Calculated properties

## TiGe2O6 [C222]
MACE-MPA-0 (machine-learned potential) results
remark: doubtful: the cell and its end members may not have kept one structure
energy of mixing from TiO2 and GeO2 in the P6222 structure: -21.99 meV/atom